Computed values

Crystal  System  Theory  Result
Na-Al codoped zincblende ZnO with 8.33% and 8.33% of the cations replaced, respectively  fully relaxed Zn40Na4Al4O48 supercell, one special quasi-random structure  r2SCAN+rVV10  mean Bader charge on Zn atoms 1.28 e; mean Bader charge on Al atoms 2.56 e; mean Bader charge on Na atoms 0.85 e; mean Bader charge on O atoms -1.35 e
Zn0.67Mg0.33O:La with compensating cation vacancies, layered hexagonal with the layers fixed flat, cation-site fractions 4.17% La and 2.08% vacant  fully relaxed Zn29Mg16La2O48 supercell, one special quasi-random structure  r2SCAN+rVV10  mean Bader charge on Zn atoms 1.30 e; mean Bader charge on Mg atoms 1.74 e; mean Bader charge on La atoms 2.05 e; mean Bader charge on O atoms -1.45 e